{"compound": "ordered Si₂.₅Ge₀.₅C₂", "space_group": "Imm2", "method": "r2SCAN", "formation enthalpy [eV per atom]": -0.04}
{"compound": "CdHgO₇V₂", "space_group": "Ima2", "method": "PBE+U", "formation enthalpy [eV per atom]": -1.87}
{"compound": "Sr2HfTiO6", "space_group": "P4/mbm", "method": "rSCAN", "remark": "doubtful: it includes the strain energy of another functional's geometry", "formation enthalpy [eV per atom]": -3.61}
{"compound": "AgBr₄Cu₃", "space_group": "P4̄3m", "method": "PBEsol", "formation enthalpy [eV per atom]": -0.34}
{"compound": "tetragonal BaTiO3", "space_group": "P4mm", "experiment": "formation enthalpy -1659.8 kJ/mol, or -3.4405 eV/atom (298 K)", "method": "r2SCAN+rVV10", "formation enthalpy [eV per atom]": -3.53}
{"compound": "AlCN₂Nb₂", "space_group": "I4mm", "method": "r2SCAN", "formation enthalpy [eV per atom]": -1.00}
{"compound": "BiLi₂NbO₆", "space_group": "R3̄", "method": "MACE-MPA-0 (machine-learned potential)", "formation enthalpy [eV per atom]": -1.97}
{"compound": "TaInS2", "space_group": "P-6m2", "method": "SevenNet-0 (machine-learned potential)", "formation enthalpy [eV per atom]": -0.89}